First-principles data

orthorhombic O3 Pb1 Rb2 (Cmcm) | SevenNet-0 (machine-learned potential) | lowest optical phonon at the zone centre (negative if imaginary) -66.98 cm⁻¹
rhombohedral Pb1 Se1 Te1 Zn1 (R3m) | MACE-MPA-0 (machine-learned potential) | energy of formation -0.44 eV/atom
rhombohedral Al2 Cu1 Ni1 (R3m) | EAM (force field) (remark: doubtful: it relaxed to a cell whose proportions differ from the given one's by over 8%) | elastic constant C44 30.76 GPa | Poisson's ratio (Hill average) 0.336 | longitudinal speed of sound in a polycrystal 4.825 km/s | transverse speed of sound in a polycrystal 2.400 km/s | elastic Debye temperature 331.9 K
Cd5MgS2Se4 (P3m1) | PBE+D3 | hole mass (harmonic mean over directions) 0.348 m_e
L10 NiPd | MEAM (force field) | volume 13.1 Å³/atom
orthorhombic Hf1 Nb2 O8 Ti1 (Cmm2) | DFT-LDA (remark: doubtful: it includes the strain energy of another functional's geometry) | energy of formation -3.24 eV/atom
tetragonal zirconium dioxide, -1.2% (001) biaxial strain | rigid-ion Morse (force field) (remark: doubtful) | lowest optical phonon at the zone centre (negative if imaginary) 460.6 cm⁻¹
AgCu2Ga (F-43m) | GGA-PBEsol | density 9.322 g/cm³ | mean distance to the nearest neighbour 2.602 Å | lattice constant a 6.010 Å | mean distance from the Ga site to its 8 nearest neighbours 2.602 Å
orthorhombic Ge1 Si3 W2 (Amm2), -2% uniaxial strain parallel to [100] | GGA-PBE | lattice constant a 4.515 Å | lattice constant b 4.620 Å | lattice constant c 8.005 Å | density 10.43 g/cm³ | mean distance to the nearest neighbour 2.610 Å | shortest distance from W to its first shell of neighbours 2.596 Å
orthorhombic Co1 Fe1 (Cmmm), +2.25% uniaxial strain parallel to [001] | rSCAN | net moment 2.30 μB/atom; vs expt.: unstrained Co1 Fe1 (ordered CsCl type, Pm-3m): saturation moment per atom = 2.5 μB (298 K, atomically ordered, approximate value)
rhombohedral B4 In1 N5 (R3m) | SevenNet-0 (machine-learned potential) (remark: doubtful: it relaxed to a cell whose proportions differ from the given one's by over 8%) | volume 7.4 Å³/atom
Sc2O2S (P63/mmc) | HSEsol | calculated band gap 3.18 eV
trigonal As1 In2 Sb1 (P3m1) | GGA-PBE (remark: doubtful) | shear modulus (Hill average) 19.72 GPa | Young's modulus (Hill average) 51.03 GPa | elastic constant C11 68.08 GPa | elastic constant C12 32.75 GPa | elastic constant C13 21.21 GPa | elastic constant C33 84.51 GPa
niobium diselenide (NbSe2), two-dimensional (2D) nanosheet, biaxially strained in plane by -1.2% | GGA-PBEsol | lowest optical phonon at the zone centre (negative if imaginary) 131.1 cm⁻¹
Se1 Te1 Ti1, two-dimensional (2D) nanosheet, using the HfSeTe cell parameters | GGA-PBE (remark: doubtful) | work function 4.95 eV
tetragonal Ca1 Cl6 Sr2 (I4/mmm) | GGA-PBE | volume 29.9 Å³/atom